Simulation summary

Crystal	Space group	System	Theory	Remark	Result
surface reaction CH3N(CH3)CH2CH(O)N(CH3)CH3_ads → CH3N(CH3)CH2CHN(CH3)CH3_ads + O_ads on single-crystal Co(0001)	-	-	harmonic transition-state theory on r2SCAN+rVV10//rev-vdW-DF2	the same calculation in rev-vdW-DF2 missed its lab check on barriers	log10 of the forward rate constant in s⁻¹ (200 °C) 5.3; log10 of the forward rate constant in s⁻¹ (300 °C) 6.8; log10 of the forward rate constant in s⁻¹ (400 °C) 7.8; log10 of the backward rate constant in s⁻¹ (300 °C, per site at unit coverages) 5.2
N2H4* → NH2NH* + H* on Ru(0001) already carrying 2.9 × 10¹⁴ PF3/cm²	-	cell cross-section 1.02 nm^2	RPBE//rev-vdW-DF2	any barrier to entering the layer is left out	energy of the transition state relative to the gas-phase reactant 0.09 eV
fluorinated bixbyite Y2O3(111), with 3.1 F per nm²	-	reaction Y* + 3 F* + Ga(NMe2)3(g) → Y vacancy + YF2(NMe2)(g) + GaF(NMe2)2(g) at a top Y atom (originally bonded to 3 O and 3 F), 1.94 nm² cell	RPBE//r2SCAN+rVV10	r2SCAN+rVV10 missed its lab check on which materials etch	overall reaction energy per atom removed 6.58 eV
second intermediate in the aqueous cleavage of the Si-C bond of SiF3-CH2Cl (a cluster model of a low-k film, as made or after a plasma) by OH⁻	-	3 further explicit waters, etchant at 1 mol/L, associative path; at this point: adduct	B3LYP-D4/C-PCM	-	Si-C distance (bond to the leaving group) 1.927 Å
hafnon (HfSiO4)	-	complex formed by Si on the Hf site and Hf-site Y, charge 0, spin 1/2, about Cs symmetry, nucleus: Y with 8 O at 2.20 to 2.50 Å, part of the defect, 2.5 Å from the atom with the most spin	DD-PBE0 on HSE06 geometries	a lower, rearranged state exists; the isotropic part lacks core polarization	isotropic ⁸⁹Y hyperfine coupling a 2.84 MHz; axial ⁸⁹Y hyperfine coupling b (A∥ = a + 2b) -0.07 MHz
amorphous In-Zn oxide (In:Zn = 5:1)	-	O atom (bonded to 4 In at 2.06 to 2.46 Å), defect-free, quenched sample 5	r2SCAN with semicore states	such values missed their lab check; a learned potential made the glass	quadrupole coupling C_Q of ¹⁷O -3.23 MHz
orthorhombic Hf0.5Zr0.5O2(100) slab supported on non-crystalline SiO2	-	O atom (bonded to 1 H at 0.98 Å, 1 Si at 1.64 Å and 1 Hf at 2.30 Å; bonded to the added H; 0.7 Å into the amorphous SiO2 from the interface) at an O vacancy with added H (charge +3; 1.4 Å into the amorphous SiO2 from the interface) in a stack	PBEsol ΔSCF on HSE06 geometries	atoms' shifts narrowly missed their lab check; one small model of the interface; the alloy is an ordered stand-in; includes a wider rearrangement of the stack; atoms move off their sites; the passivant doesn't stay bonded at the defect	core-level O 1s binding-energy shift (relative to the same atom without the defect) 3.27 eV; initial-state part of the O 1s shift (relative to the same atom without the defect) 2.66 eV; final-state (screening) part of the O 1s shift (relative to the same atom without the defect) 0.61 eV
decomposition of surface-bound SiH2Cl2 to surface-bound SiH2Cl and Cl on Si-terminated PtSi(011) (b < a < c) bearing an Si precoverage of 15.8 per nm²	-	cell cross-section 1.58 nm^2	r2SCAN+rVV10//rev-vdW-DF2	not checked against measurements; the surface itself rearranges; the layer rearranges into a lower form than its reference; the search may have missed a lower arrangement of the layer	reaction energy (each species adsorbed separately) -1.11 eV
Si0.5Ge0.5(100)-(2×1):H (one H per dimer atom)	-	etch step (*Si)2Si(OH)2 + H2O(g) + H2O(g) → (*Si)Si(OH)3 + *SiH + H2O(g) (H2O breaking the Si-Si back bond, with a second H2O as the proton's relay; once the site has reacted with 1 H2O), initial coordination shell of Si: two O at 1.64 and 1.65 Å, two Si at 2.36 and 2.36 Å, rupture of the 2.36 Å bond, supercell area 1.22 nm²	r2SCAN+rVV10	one random arrangement of the alloy	zero-point correction to the activation barrier (from the adsorbed state) -0.03 eV; zero-point correction to the transition-state energy (relative to the separated reactants) 0.18 eV; zero-point correction to the co-adsorption energy of both molecules before reaction 0.21 eV; zero-point correction to the reaction energy (from the separated reactants to the separated products) 0.03 eV
amorphous In-Zn oxide (In:Zn = 1:2)	-	Zn atom (neighbours O at 1.95, 1.98 and 1.99 Å; H at 1.67 Å; nearest metal Zn at 3.00 Å; 1.67 Å from the defect) at an O vacancy holding one H (charge +1; as H on metal; the missing O was bonded to 1 In and 3 Zn; nearest metals Zn at 1.9 Å, Zn at 2.0 Å, In at 2.3 Å, Zn at 2.6 Å and Zn at 3.4 Å)	HSE06 ΔSCF on r2SCAN geometries	not checked against measurements; a learned potential made the glass; without the cell's charged background, about 0.2 eV higher per unit of positive charge	core-level Zn 2p binding-energy shift (relative to its element's mean in the defect-free film) 0.28 eV
rhombohedral LaAlO3	R-3c	Ga on La's site	r2SCAN	-	distance from the Ga atom to its nearest neighbour, O (charge +2) 2.04 Å; displacement of the Ga atom from the lattice site (charge +2) 0.72 Å; distance from the Ga atom to its nearest neighbour, O (charge +1) 1.95 Å; displacement of the Ga atom from the lattice site (charge +1) 0.76 Å; distance from the Ga atom to its nearest neighbour, O (charge 0) 1.96 Å; displacement of the Ga atom from the lattice site (charge 0) 0.74 Å
fluorinated anatase TiO2(101) (10.3 F nm⁻²)	-	reaction Ti* + 4 F* + 2 HNMe2(g) → Ti vacancy + TiF2(NMe2)2(g) + 2 HF(g) at a top Ti atom (originally bonded to 4 O and 2 F), 1.16 nm^2 surface supercell	r2SCAN+rVV10	this method missed its lab check on which materials etch	overall reaction energy per atom removed 5.38 eV